Simulation summary

Fr2Se (110) surface (No. 225), slab thickness = 11.9 Å by GAM -> E_vac − E_CBM 2.12 eV
VK2Br6 (001) surface (No. 12), slab thickness = 11.8 Å by DFT-r2SCAN -> E_vac − E_CBM 5.57 eV
Pd3Tl2Se4 (001) surface (No. 69), slab thickness = 12.0 Å by DFT-PBEsol -> E_vac − E_CBM 4.09 eV
Ag2NaCl3 (100) surface (No. 139), slab thickness = 9.7 Å by DFT-PBEsol -> E_vac − E_CBM 3.74 eV
Na2PtS2 (Immm), (010) surface, 9.9 Å film by GAM -> E_vac − E_CBM 4.58 eV
InBaLiCl6 (11-20) surface (No. 149), slab thickness = 6.6 Å by DFT-PBEsol -> E_vac − E_CBM 4.12 eV
barium metatantalate (BaTa2O6) (No. 162), (10-11) surface plane, slab thickness = 10.7 Å by DFT-PBEsol -> E_vac − E_CBM 2.80 eV
Sb2AsS2, 2D slab by GAM -> E_vac − E_CBM 3.37 eV